Calculated properties

We ran rVV10 on a 2D sheet of zirconium titanium tin telluride Zr$_{2}$TiSnTe$_{8}$ (P2/m) (1-layer) and found that its cleavage energy E$_{cl}$ is 0.4 J m-2.
We ran HSE06+D3 on a sheet of TaO2I (Cmcm) (2 layers) and found that its cleavage energy E$_{cl}$ is 0.2 J m-2.